Calculated properties

At the r²SCAN+rVV10 level, TlCdICl2 [Imma] shows a magnetic moment of 0.00 Bohr magnetons per atom. According to hybrid DFT (HSE06), orthorhombic F2LiLuO [Pca21] has a theoretical minimum direct band gap of 6.82 eV.